DFT results

Ag1 Cu2 In8 Ni1 (C222, #21), Cd replacing Cu (next to 8 In and 2 Ni), 1-in-6 replacement by r²SCAN → density of states within about 0.4 eV of the Fermi level 0.376 states/eV per atom
Co1 Rh1 W2 (I4/mmm, #139), Zr replacing W, 1-in-16 replacement by r²SCAN → density of states within about 0.4 eV of the Fermi level 0.607 states/eV per atom
Ti2MoGe6 (C222) by vdW-DF3-opt2 → density of states within about 0.4 eV of the Fermi level 0.377 states/eV per atom
ordered Ta0.75Nb0.25Se2 (R3m, #160) by vdW-DF2 (remark: doubtful: the cells may differ in a second way, such as a distortion that only some of them made, so their differences needn't come from the stated change) → density of states within about 0.4 eV of the Fermi level 0.655 states/eV per atom